Simulation summary

compound & symmetry & case & functional & ionization energy [eV] & measured \\
\hline
ordered Ba$_{0.5}$Sr$_{0.5}$Zr$_{0.5}$Ti$_{0.5}$O$_3$(100) surface & I$\bar{4}$ & 8.6 Å film & DFT-PBEsol & 5.98 & - \\
HgS(10$\bar{1}$0) surface & P6$_3$mc & 7.2 Å film & DFT-PBEsol & 5.05 & HgS (phase not stated): ionisation energy = 5.9 eV (photoelectric threshold) \\
TiSnO$_4$(100) surface & I$\bar{4}$m2 & 5.7 Å film & HSE03 & 7.25 & - \\
ordered CdS$_{0.25}$Se$_{0.75}$(010) surface & Cm & 4.3 Å film & DFT-PBEsol & 5.95 & - \\
NaInS$_2$(11$\bar{2}$0) surface & R$\bar{3}$m & 3.8 Å film & DFT-PBEsol & 5.83 & - \\
In4GaAs5 & R3m & (11-20) surface, 4.2 Å film & DFT-PBEsol & 5.15 & - \\
HfSSe & - & 2D sheet & SCAN & 6.00 & - \\
ordered Mg$_{0.5}$Zn$_{0.5}$Se(10$\bar{1}$0) surface & P6$_3$mc & 3.5 Å film & vdW-DF-cx & 5.99 & - \\